Computed values

r2SCAN meta-GGA gives CuCdPI (Pmm2) (at 1 GPa) a DOS within ~0.2 eV of EF of 0.436 states/eV per atom and an average electron speed at the Fermi level of 4.392 10⁵ m/s. DFT (PBEsol) gives Ag₂As₂S₃Te₃ (Cm) ((001)-plane biaxial strain: -0.5%) a DOS within ~0.2 eV of EF of 0.362 states/eV per atom. r²SCAN+rVV10 gives the indium telluride In₃Te₄ (R-3m) ((0001)-plane biaxial strain: +2.4%) a DOS within ~0.2 eV of EF of 0.226 states/eV per atom. DFT (PBEsol) predicts that Ga₂AsSb (P-4m2) (pressurized to 2 GPa) has a DOS within ~0.2 eV of EF of 0.387 states/eV per atom.